Calculated properties

Crystal & Symmetry & Case & Method & Remark & Result \\
\hline
Dy-123 & Pmmm, #47 & (010) facet, Cu3O4 termination above Ba2DyO3 & r²SCAN & - & work function φ 6.16 eV \\
L12 TaRh$_3$ & Pm$\bar{3}$m & neutral tantalum vacancy, Ta-rich & r²SCAN & - & E$_f$ 4.75 eV \\
Mg$_3$CoCl$_8$ & R$\bar{3}$m & - & r²SCAN+U+rVV10 & - & distance between the nearest cobalt and chlorine atoms 2.46 angstrom; distance between the nearest magnesium and chlorine atoms 2.49 angstrom \\
BaZn$_2$O$_3$ & Immm & oxygen vacancy, Wyckoff position 4j (0.5, 0, 0.21) & DD-RSH-CAM & further charges may be stable & (0/+2) transition level above the valence band 3.29 eV; (0/+2) transition level below the conduction band 1.13 eV \\
Zn0.875Mg0.125GeO3 & R-3 & random alloy & HSE & - & theoretical bandgap energy 4.56 eV \\
AgSiTeO$_6$(010) surface & C2/c & top layer Si, then 2 O and 2 O, from the bulk band edges & HSE & - & ionization potential (IP) 7.19 eV \\
wurtzite aluminum antimonide & - & oxygen replacing antimony & r²SCAN+rVV10 with HSE06 band edges & further charges may be stable & (-1/+1) transition level above the valence band 0.58 eV; (-1/+1) transition level below the conduction band 1.06 eV; (-2/-1) double acceptor level above the valence band 1.62 eV; (-2/-1) double acceptor level below the conduction band 0.02 eV \\
CsOH·2H$_2$O(110) surface & Pca2$_1$ & top layer 2 H (out of OH$_2$), then OH$_3$ (out of O$_2$H$_4$), a half-occupied layer of H, OH (out of O$_2$H$_4$), O (out of OH$_2$) and OH & r²SCAN & - & offset of occupied surface levels above the VB edge 0.54 eV; isotropic part of the surface stress tensor (positive for tension) 0.1 N/m \\
La3Au4Zn4 & Immm & (011) surface, ending in LaZn over Au & r²SCAN & - & isotropic part of the surface stress tensor (positive for tension) 0.5 N/m \\
KZn2(BO3)Cl2 & R32 & Li on Zn's site & DD-RSH-CAM & further charges may be stable & (-1/0) acceptor level above the valence band 2.96 eV; (-1/0) acceptor level below the conduction band 5.71 eV \\
Ti$_2$SbS$_6$ & C2/m & - & r²SCAN+rVV10 & - & exfoliation energy per unit area 17.4 meV Å⁻²; exfoliation energy 62 meV per atom; E$_{exf}$ (lower-energy stacking) 19.1 meV Å⁻²; density of states D(E$_F$) of the free-standing layer 0.21 per eV per atom; single-layer work function Φ 5.86 eV \\
(100) AgSnO5P surface & C2/c & O termination above O and AgSnOP, from the bulk band edges & HSE & - & ionization potential (IP) 7.17 eV \\
sarabauite (CaSb$_{10}$O$_{10}$S$_6$) & - & oxygen vacancy, 8f position, fractional coordinates 0.02, 0.17, 0.48, synthesis conditions most favouring the defect & r²SCAN with HSE06 band edges & further charges may be stable; The perfect crystal gains by a distortion that a defect or a carrier set off in another calculation, so it is probably unstable at 0 K, and these numbers are for the undistorted form & ΔH$_f$ (E$_F$ = E$_{VBM}$ + E$_g$/2) 1.18 eV \\
monoclinic HfO2 & P21/c & C on O's site next to W on Hf's site & PBE0 & C_O–W_Hf(+5) has rearranged away from the named sites; the host may rearrange around C_O–W_Hf(+4); C_O–W_Hf can rearrange into a lower defect & (+4/+5) transition level above the valence band 2.44 eV \\
VSbTe$_4$ & C2/m & - & r²SCAN+rVV10 & - & exfoliation energy per unit area 19.8 meV Å⁻²; exfoliation energy 91 meV per atom; E$_{exf}$ (lower-energy stacking) 21.2 meV Å⁻²; density of states D(E$_F$) of the free-standing layer 0.30 per eV per atom; single-layer work function Φ 5.29 eV \\
Ca3TeO6 & P21/c & interstitial H, in the growth that favours it most & r²SCAN with HSE06 band edges & - & ΔH$_f$ (E$_F$ = E$_{VBM}$ + E$_g$/2) 0.91 eV \\
Cd2SnSiAs4 & I-4 & Si vacancy, in the growth that favours it most & r²SCAN+rVV10 with HSE06 band edges & - & E$_{form}$ at the VBM (q = +2) 1.26 eV; E$_{form}$ at the VBM (q = +1) 1.44 eV; E$_{form}$ at the VBM (q = 0) 1.34 eV; E$_{form}$ at the VBM (q = -1) 2.47 eV; E$_{form}$ at the VBM (q = -2) 3.53 eV; E$_{form}$ at the VBM (q = -3) 4.81 eV \\
BaCu5AgP2 & P4/mmm & (001) surface, ending in half a plane of Ba over P & r²SCAN & - & vertical relaxation of surface barium (negative towards the centre of the slab) -0.56 angstrom \\
As$_2$Se$_3$ (arsenic triselenide) & C2/m & fluorine replacing selenium, most favourable growth environment for this defect, position 4i, (x, y, z) = (0.27, 0, 0.33) & r²SCAN+rVV10 with HSE06 band edges & - & E$_{form}$ at the VBM (q = +1) 0.20 eV; E$_{form}$ at the VBM (q = 0) 1.20 eV; E$_{form}$ at the VBM (q = -1) 1.46 eV \\
Ag$_3$AsS$_4$ (silver thioarsenate) & Pmn2$_1$ & (110) surface, top layer Ag, then S & r²SCAN & - & isotropic part of the surface stress tensor (positive for tension) -0.4 N/m \\
Na$_2$Ca$_3$Si$_6$O$_{16}$ & P$\bar{1}$ & oxygen vacancy, most favourable growth environment for this defect, position 2i, (x, y, z) = (0.28, 1.0, 0.98) & r²SCAN with HSE06 band edges & further charges may be stable & E$_{form}$ at the VBM (q = +2) -5.07 eV; E$_{form}$ at the VBM (q = 0) 0.99 eV \\
YIn$_3$S$_6$ & P2$_1$/m & indium vacancy, at (0.6, 0.25, 0.17) on a 2e lattice site & r²SCAN with HSE06 band edges & further charges may be stable & (-3/+1) transition level above the valence band 1.00 eV; (-3/+1) transition level below the conduction band 0.97 eV \\
BaTe$_2$ (barium ditelluride) & I4/mcm & bromine replacing tellurium & HSE & - & (0/+1) donor level above the valence band 0.14 eV; (0/+1) donor level below the conduction band 0.98 eV; (-1/0) acceptor level above the valence band 0.33 eV; (-1/0) acceptor level below the conduction band 0.79 eV \\
SiC (silicon carbide) & - & oxygen–vacancy pair moving on the carbon sublattice, 3C, q = +2 & HSE & r2SCAN's value in the smaller cell, where this and the later corrections are taken, differs from the larger cell's by 0.21 eV; this method missed its lab check & 3D migration barrier 5.14 eV \\